Calculated properties

Task: estimate the r2SCAN+rVV10 result for the In(001) (I4/mmm)/LaRu2(100) (Fd-3m) interface, fit 2.
Answer: separation work 2.57 J/m2, minimum distance across the interface d_min 2.69 Å and work function of In minus that of LaRu2 0.337 eV

Q: What does r2SCAN+rVV10 give for the GeSe(100) (Pnma)/PbCl2(001) (Pnma) interface?
A: The separation work is 0.315 J/m2, the minimum distance across the interface d_min is 3.40 Å and the interfacial dipole energy is -0.0308 eV.